* Zn3GeTe5 [P1]: r²SCAN+rVV10 volume 29.5 Å³ per atom
* Li3In3Rh4F24 [R-3]: PBEsol volume 12.0 Å³ per atom